Crystal; Symmetry; Method; Result
Gd5Sn3 intermetallic; P6_3/mcm; r2SCAN; compression modulus 60 GPa
barium vanadium oxide (BaV13O18); P1; r2SCAN+U; "stiffness matrix element C44 83.6 GPa; stiffness matrix element C55 105 GPa; stiffness matrix element C66 91.0 GPa; stiffness matrix element C14 -2.4 GPa; stiffness matrix element C15 -4.8 GPa; stiffness matrix element C16 -0.2 GPa"